| compound | case | functional | remark | shortest adsorbate–surface N–H distance (N of the adsorbate, H of the surface) [angstrom] | maximum Hf-N bond elongation upon adsorption [%] | Bader net charge of the adsorbate [e] |
|---|---|---|---|---|---|---|
| model SiOCH: methylated a-SiO2, 2.8 Si-CH3 nm⁻², 1.4 OH nm⁻² | (cyclopentadienyl)tris(dimethylamido)hafnium adsorbed, slab cell with a surface area of 1.45 nm² | r2SCAN+rVV10 | one patch of a glass that a learned potential made; the slab may have a lower form | 1.60 | 3 | 0.10 |